{"formula": "orthorhombic NiSi", "sg": "Pnma, No. 62", "xc": "DFT-LDA", "D(E) averaged from about 0.2 eV below to about 0.2 eV above E_F [states/eV per atom]": 0.255}